DFT results

Crystal & System & Theory & Remark & Energy of removal at the most favourable site found, using surface ligands where any are needed [eV] \\
\hline
restructured a-SiO$_2$ terminated by free OH after adsorption of 2.8 HCl molecules per nm² & removal of one surface atom as H2O(g), periodic surface cell, 1.45 nm² in area & r2SCAN+rVV10 & not checked against measurements; a rebuilt layer, which a real surface needn't reach; an upper bound; one patch of a glass that a learned potential made & 0.72 \\
O-covered Al(110) at a coverage of 2.2 O atoms/nm², starting from the clean surface & removal of one surface atom as Al(g), periodic surface cell, 0.90 nm² in area & rev-vdW-DF2//r2SCAN+rVV10 & not checked against measurements; an upper bound & 3.58 \\
originally adsorbate-free Si(100) with buckled dimer rows in p(2×2) order, with 6.8 Br nm⁻² added by adsorption & removal of one surface atom as SiBr(g), periodic surface cell, 1.18 nm² in area & r2SCAN+rVV10 & not checked against measurements; an upper bound & 6.19 \\
amorphous HfO2 with 6.7 OH per nm², after replacing 6.7 OH per nm² by Cl & removal of one surface atom as HfCl4(g), 1.20 nm² cell & RPBE//r2SCAN+rVV10 & not checked against measurements; a rebuilt layer, which a real surface needn't reach; an upper bound; one patch of a glass that a learned potential made & 2.09 \\
Cl-covered Cu(100) at a coverage of 3.9 Cl atoms/nm², starting from the clean surface & removal of one surface atom as Cu(g), periodic surface cell, 1.01 nm² in area & r2SCAN+rVV10 & not checked against measurements; an upper bound & 4.52 \\
Si0.5Ge0.5(100), with OH on each dimer's Si and H on its Ge, on alternate sides of the row, after replacing 3.3 OH per nm² by F & removal of one surface atom as GeF4(g), 1.23 nm² cell & r2SCAN+rVV10 & not checked against measurements; an upper bound; one random arrangement of the alloy & 9.30 \\
initially bare InP(110), after adsorbing 4.1 Cl per nm² & removal of one surface atom as PCl3(g), 1.47 nm² cell & rev-vdW-DF2//r2SCAN+rVV10 & not checked against measurements; a rebuilt layer, which a real surface needn't reach; an upper bound & 3.90 \\
initially bare amorphous InGaZnO4, after replacing 3.4 O per nm² by 2 Cl each & removal of one surface atom as ZnCl2(g), 1.16 nm² cell & HSE06//r2SCAN+rVV10 & not checked against measurements; a rebuilt layer, which a real surface needn't reach; an upper bound; one patch of a glass that a learned potential made & 1.80 \\
initially bare Ge(100), with buckled dimers (p(2×2)), after adsorbing 9.4 F per nm² & removal of one surface atom as GeF2(g), 1.28 nm² cell & HSE06//r2SCAN+rVV10 & not checked against measurements; a rebuilt layer, which a real surface needn't reach; an upper bound & 1.76 \\
bixbyite-type In$_2$O$_3$(111) with 3.4 HF per nm² adsorbed on the clean surface & removal of one surface atom as InF3(g), periodic surface cell, 1.78 nm² in area & RPBE//r2SCAN+rVV10 & not checked against measurements; a rebuilt layer, which a real surface needn't reach; an upper bound & 2.94 \\
pristine monoclinic ZrO$_2$(-111) slab after adding 5.3 HBr per nm² as adsorbate & removal of one surface atom as ZrBr4(g), periodic surface cell, 1.33 nm² in area & r2SCAN+rVV10 & not checked against measurements; a rebuilt layer, which a real surface needn't reach; an upper bound & 7.03 \\